| crystal | symmetry | functional | remark | ΔH_mix relative to Cu₃Sn (P63/mmc) and Cu₃Al (P63/mmc) [meV per atom] |
|---|---|---|---|---|
| Cu12AlSn3 | P-6m2 | DFT (r2SCAN) | doubtful | 16.88 |